First-principles data

Q: What does r2SCAN give for nickel monogermanide [P-62m, #189]?
A: The shear modulus is 61 GPa and the Young's modulus is 161 GPa.

Q: What does r2SCAN give for MnCo4 [R-3m]?
A: The shear modulus is 102 GPa and the Young's modulus is 259 GPa.

Q: What does r2SCAN give for ZnY2O2 [I4/mmm, #139]?
A: The shear modulus is 34 GPa and the Young's modulus is 88 GPa.

Task: estimate the r2SCAN result for Sr5Pd4S [Immm].
Answer: shear modulus 23 GPa and Young's modulus 59 GPa

Task: estimate the r2SCAN+rVV10 result for RbNaNb2Se4 [P63/mmc].
Answer: shear modulus 43 GPa and Young's modulus 106 GPa

Task: estimate the r2SCAN result for Zn3Ag6Cu2Si2 [P-43m, #215].
Answer: shear modulus 40 GPa and Young's modulus 107 GPa

Task: estimate the PBEsol result for TaMo3Tc4 [Im-3m].
Answer: shear modulus 113 GPa and Young's modulus 301 GPa

Q: What does r2SCAN give for Nb2CsO6 [Fd-3m, #227]?
A: The shear modulus is 61 GPa and the Young's modulus is 154 GPa.

Q: What does r2SCAN+rVV10 give for Sc14LiNa6As7S14 [R-3, #148]?
A: The shear modulus is 41 GPa and the Young's modulus is 101 GPa.

Task: estimate the r2SCAN+rVV10 result for CuAlSi2N4 [Pc].
Answer: shear modulus 130 GPa and Young's modulus 328 GPa

Task: estimate the r2SCAN+U result for ZnNi3O4 [Pm-3m].
Answer: shear modulus 100 GPa and Young's modulus 259 GPa

Q: What does PBEsol give for TiSc3N3 [Cm, #8]?
A: The shear modulus is 126 GPa and the Young's modulus is 304 GPa.

Q: What does r2SCAN give for Al15Co17 [Fm-3m, #225]?
A: The shear modulus is 127 GPa and the Young's modulus is 310 GPa.

Task: estimate the r2SCAN+rVV10 result for Bi2Sb2Te3 [R-3m, #166].
Answer: shear modulus 20.7 GPa and Young's modulus 51.9 GPa

Task: estimate the r2SCAN result for WMn2Si [Fm-3m, #225].
Answer: shear modulus 158 GPa and Young's modulus 404 GPa

Q: What does r2SCAN give for Zn3BeSe4 [P-43m]?
A: The shear modulus is 35 GPa and the Young's modulus is 89 GPa.

Task: estimate the r2SCAN result for Ga4In2O9 [P6_3/mcm, #193].
Answer: shear modulus 87 GPa and Young's modulus 228 GPa

Q: What does r2SCAN give for Pt2Si [P-62m]?
A: The shear modulus is 33 GPa and the Young's modulus is 95 GPa.

Q: What does r2SCAN give for AlZn5Nb2 [P4/mmm, #123]?
A: The shear modulus is 87 GPa and the Young's modulus is 215 GPa.

Q: What does r2SCAN give for Pb2In4Cd2Mn [P-1, #2]?
A: The shear modulus is 12 GPa and the Young's modulus is 33 GPa.

Q: What does PBEsol give for MoAu3Te3 [Pm, #6]?
A: The shear modulus is 19 GPa and the Young's modulus is 52 GPa.

Q: What does r2SCAN give for iron thiogermanate [I-4, #82]?
A: The shear modulus is 27 GPa and the Young's modulus is 69 GPa.

Task: estimate the r2SCAN+D4 result for GaNbSi [Fdd2, #43].
Answer: shear modulus 111 GPa and Young's modulus 272 GPa

Q: What does r2SCAN give for Pt3Ir4Hf4Sc3Sb7 [Imm2, #44]?
A: The shear modulus is 70 GPa and the Young's modulus is 181 GPa.